According to r2SCAN on HSE06 geometries, Y_{Al}-V_{N} in wurtzite AlN (charge -1, spin 1, about Cs symmetry, nucleus: N with 4 Al at 1.88 to 1.91 Å, 4.2 Å from the atom with the most spin, mean of 2 alike) (remark: the ground state is unsure; in a test radical the isotropic part was over 25% off the all-electron value) has an isotropic hyperfine parameter A_iso of ¹⁴N of 6.92 MHz and an axial part b of the ¹⁴N hyperfine interaction (A∥ = a_iso + 2b) of 0.82 MHz.